We ran MACE-MPA-0 (machine-learned potential) on Cu2AlGaO4 [P-3m1] and found that its lowest optical phonon at the zone centre (negative if imaginary) is 62.42 cm⁻¹. When cubic perovskite F₃KNi (+1.5% biaxial strain parallel to (001)) is calculated with MACE-MPA-0 (machine-learned potential) (remark: not the ground state), the lowest optical phonon at the zone centre (negative if imaginary) is 123.3 cm⁻¹. When α-Co (+1.6% biaxial strain in (0001), no Poisson relaxation) is calculated with PBE, the lowest optical phonon at the zone centre (negative if imaginary) is 144.7 cm⁻¹. When tetragonal La₂AlGaSe₆ (lanthanum aluminum gallium selenide) [P4/mmm] is calculated with MACE-MPA-0 (machine-learned potential), the lowest optical phonon at the zone centre (negative if imaginary) is -89.07 cm⁻¹. When orthorhombic AlAsInSb [Pmm2] is calculated with PBEsol, the lowest optical phonon at the zone centre (negative if imaginary) is 53.62 cm⁻¹. We ran PBEsol on tetragonal PbZnO₂ (lead zinc oxide) [P4/nmm] and found that its lowest optical phonon at the zone centre (negative if imaginary) is -123.5 cm⁻¹. We ran MACE-MPA-0 (machine-learned potential) on rhombohedral Mn₂HfSnO₆ (manganese hafnium tin oxide) [R3] and found that its lowest optical phonon at the zone centre (negative if imaginary) is 103.0 cm⁻¹. When SiGe [P3m1] (-1% uniaxial strain along [1-100]) is calculated with PET-OMAD-S (machine-learned potential), the lowest optical phonon at the zone centre (negative if imaginary) is 59.27 cm⁻¹. We ran rigid-ion Morse (force field) on tetragonal O₃SrTi [I4/mcm] (-1.5% biaxial strain parallel to (001)) (remark: doubtful: this method may have relaxed the cell to another structure than the given one) and found that its lowest optical phonon at the zone centre (negative if imaginary) is 172.6 cm⁻¹. When In4ScAlN6 [P3m1] (at 20 GPa) is calculated with PBEsol, the lowest optical phonon at the zone centre (negative if imaginary) is 40.40 cm⁻¹. When trigonal WMo₇N₈ (tungsten molybdenum nitride) [P3m1] is calculated with MACE-MPA-0 (machine-learned potential), the lowest optical phonon at the zone centre (negative if imaginary) is 50.10 cm⁻¹. We ran SevenNet-l3i5 (machine-learned potential) on BaCaZr2O6 [Pm] and found that its lowest optical phonon at the zone centre (negative if imaginary) is 63.17 cm⁻¹. We ran PET-OMat-S (machine-learned potential) on CsCuVN2 [P-4m2] and found that its lowest optical phonon at the zone centre (negative if imaginary) is 43.45 cm⁻¹. When tetragonal SrCaCo₂O₄ (strontium calcium cobalt oxide) [I4/mmm] is calculated with SevenNet-0 (machine-learned potential), the lowest optical phonon at the zone centre (negative if imaginary) is -151.5 cm⁻¹. We ran PBEsol on tetragonal HfSiTe [P4/nmm] and found that its lowest optical phonon at the zone centre (negative if imaginary) is 69.29 cm⁻¹. When B2 AlRu (uniaxial [001] strain of -4.5%) is calculated with PBE, the lowest optical phonon at the zone centre (negative if imaginary) is 308.7 cm⁻¹. When tetragonal CuZn₂GaS₄ (copper zinc gallium sulfide) [I4̄2m] is calculated with r2SCAN, the lowest optical phonon at the zone centre (negative if imaginary) is 87.40 cm⁻¹, the mean electronic relative permittivity is 6.295 and the long-wavelength refractive index (mean over directions) is 2.509. We ran PBE on orthorhombic InGaAlP₃ (indium gallium aluminum phosphide) [Imm2] (-2% biaxial strain parallel to (001)) and found that its lowest optical phonon at the zone centre (negative if imaginary) is 73.14 cm⁻¹, its mean electronic relative permittivity is 9.903 and its long-wavelength refractive index (mean over directions) is 3.147. We ran r2SCAN on SD-Li₂NO₂P (+1% biaxial strain parallel to (010)) and found that its lowest optical phonon at the zone centre (negative if imaginary) is 200.1 cm⁻¹, its mean electronic relative permittivity is 2.845 and its long-wavelength refractive index (mean over directions) is 1.687. When tetragonal As₂CdSi [I4̄2d] (lattice parameters set to ZnSiAs₂ values) is calculated with PBEsol, the lowest optical phonon at the zone centre (negative if imaginary) is 14.73 cm⁻¹. We ran PBEsol on tetragonal Al₄AsSb₃ [I4̄2m] (+1.2% biaxial strain parallel to (001)) and found that its lowest optical phonon at the zone centre (negative if imaginary) is 67.98 cm⁻¹. We ran MACE-MPA-0 (machine-learned potential) on In2GaAlS6 [P-6m2] and found that its lowest optical phonon at the zone centre (negative if imaginary) is -83.57 cm⁻¹. When rock-salt ZnO [Fm-3m] (+1.5% shear strain between [110] and [001]) is calculated with PBE, the lowest optical phonon at the zone centre (negative if imaginary) is 207.6 cm⁻¹, the mean electronic relative permittivity is 5.537 and the long-wavelength refractive index (mean over directions) is 2.353. When unstrained ZnO (P63mc) is measured, the electronic permittivity is 3.7. When unstrained ZnO (zincite, P63mc) is measured, the refractive index is 2.013 (at 589 nm). We ran PBE+D3 on cubic BiLi₃ and found that its lowest optical phonon at the zone centre (negative if imaginary) is 173.5 cm⁻¹.